DFT results

1. Al2 C1 Os6 (#123): MACE-MPA-0 (machine-learned potential) minimum optical phonon frequency ω_min at the Γ point (imaginary modes negative) -62.75 cm-1
2. hcp Ta: MACE-MPA-0 (machine-learned potential) minimum optical phonon frequency ω_min at the Γ point (imaginary modes negative) -66.13 cm-1
3. ordered AlP₀.₅Sb₀.₅ (#160), +2% biaxial strain in the (0001) plane, other dimensions held: PBE minimum optical phonon frequency ω_min at the Γ point (imaginary modes negative) 77.10 cm-1
4. SnSe2, sheet, -1.2% biaxial strain in its plane: PBE minimum optical phonon frequency ω_min at the Γ point (imaginary modes negative) 105.5 cm-1
5. cubic Ag₂O: WC minimum optical phonon frequency ω_min at the Γ point (imaginary modes negative) 34.51 cm-1
6. K2 S1 (#194): PBEsol minimum optical phonon frequency ω_min at the Γ point (imaginary modes negative) 39.34 cm-1, orientationally averaged electronic relative permittivity εr,∞ 3.736
7. cubic Rb₂S: PBE minimum optical phonon frequency ω_min at the Γ point (imaginary modes negative) 80.35 cm-1, orientationally averaged electronic relative permittivity εr,∞ 3.187
8. Ge1 N2 Zn1 (#156), +0.8% uniaxial strain along [11-20]: LDA minimum optical phonon frequency ω_min at the Γ point (imaginary modes negative) 119.4 cm-1
9. Ag1 Cu1 Se1 (#63), +3.6% shear strain between [001] and [100]: r2SCAN minimum optical phonon frequency ω_min at the Γ point (imaginary modes negative) 18.49 cm-1
10. ZrGeO4 (Cmmm): SevenNet-0 (machine-learned potential) minimum optical phonon frequency ω_min at the Γ point (imaginary modes negative) 134.8 cm-1
11. Janus SnSSe (#156): PET-OMat-S+D3(BJ) (machine-learned potential) minimum optical phonon frequency ω_min at the Γ point (imaginary modes negative) 141.1 cm-1
12. Ga1 N3 Sc2 (#139), -3.6% uniaxial strain along [001]: r2SCAN minimum optical phonon frequency ω_min at the Γ point (imaginary modes negative) -96.13 cm-1
13. MnCoNi6 (P4/mmm): PBEsol minimum optical phonon frequency ω_min at the Γ point (imaginary modes negative) 162.1 cm-1
14. ordered Mg₀.₅Zn₀.₅O (#115), -0.5% biaxial strain in the (001) plane: PBE minimum optical phonon frequency ω_min at the Γ point (imaginary modes negative) 178.4 cm-1
15. GaAl4Sb5 (Imm2): PBEsol minimum optical phonon frequency ω_min at the Γ point (imaginary modes negative) 48.39 cm-1
16. N2 Sr1 (#139): rev-vdW-DF2 minimum optical phonon frequency ω_min at the Γ point (imaginary modes negative) 245.7 cm-1
17. SnSiO4 (Pnc2): PBE minimum optical phonon frequency ω_min at the Γ point (imaginary modes negative) 135.5 cm-1, orientationally averaged electronic relative permittivity εr,∞ 4.261, isotropically averaged refractive index n(λ → ∞) 2.064
18. Ni1 Pd5 Si3 (#38): MACE-MPA-0 (machine-learned potential) minimum optical phonon frequency ω_min at the Γ point (imaginary modes negative) 34.30 cm-1
19. Ga3 N1 Sb2 (#44): MACE-MPA-0 (machine-learned potential) minimum optical phonon frequency ω_min at the Γ point (imaginary modes negative) 50.79 cm-1
20. ordered W₀.₅Mo₀.₅S₂, free-standing 2D crystal, +2.25% biaxial strain in its plane: GFN1-xTB (tight binding) minimum optical phonon frequency ω_min at the Γ point (imaginary modes negative) 110.5 cm-1
21. C4 Ta3 V1 (#221): PBEsol minimum optical phonon frequency ω_min at the Γ point (imaginary modes negative) 148.8 cm-1
22. Be2TaVC2 (P-6m2): MACE-MPA-0 (machine-learned potential) minimum optical phonon frequency ω_min at the Γ point (imaginary modes negative) 184.4 cm-1
23. Se2 Zr1 (#164): GFN1-xTB (tight binding) (remark: doubtful: it relaxed to a cell whose proportions differ from the given one's by over 8%) minimum optical phonon frequency ω_min at the Γ point (imaginary modes negative) 127.2 cm-1
24. C4 Pb1 Si3 (#156): PBEsol minimum optical phonon frequency ω_min at the Γ point (imaginary modes negative) 86.20 cm-1
25. ordered Sc₀.₅In₀.₅N (#31), +2.4% uniaxial strain along [001], other dimensions held: r2SCAN+D3(BJ) minimum optical phonon frequency ω_min at the Γ point (imaginary modes negative) 97.62 cm-1, orientationally averaged electronic relative permittivity εr,∞ 6.399, isotropically averaged refractive index n(λ → ∞) 2.530
26. ordered CdSe₀.₅Te₀.₅ (#115): PBEsol minimum optical phonon frequency ω_min at the Γ point (imaginary modes negative) 37.48 cm-1
27. Al1 Ga4 In1 P6 (#146): PBEsol minimum optical phonon frequency ω_min at the Γ point (imaginary modes negative) 68.54 cm-1
28. 3C-SiC, +1% biaxial strain in the (001) plane: PBE minimum optical phonon frequency ω_min at the Γ point (imaginary modes negative) 763.9 cm-1
29. In1 N3 Sc2 (#164): PBE minimum optical phonon frequency ω_min at the Γ point (imaginary modes negative) 112.2 cm-1, orientationally averaged electronic relative permittivity εr,∞ 9.552
30. zinc-blende GaN (F-43m), -2.4% biaxial strain in the (110) plane: PBEsol minimum optical phonon frequency ω_min at the Γ point (imaginary modes negative) 553.2 cm-1
31. SnCu3Hf4O12 (Im-3): MACE-MPA-0 (machine-learned potential) minimum optical phonon frequency ω_min at the Γ point (imaginary modes negative) -77.80 cm-1
32. Ca2HfZrO6 (Fm-3m): MACE-MPA-0 (machine-learned potential) minimum optical phonon frequency ω_min at the Γ point (imaginary modes negative) -232.5 cm-1